interstitial H in amorphous In-Ta oxide (In:Ta = 5:1), mean over sites / HISS + transition-state theory with r2SCAN prefactors (remark: a learned potential made the glass; not checked against measurements; leaves out hops that are too fast for the theory, which lowers the mean) / base-10 logarithm of the transition-state-theory rate (per second) of the lowest-barrier proton migration step to another O, q = +1, 400 °C 8.1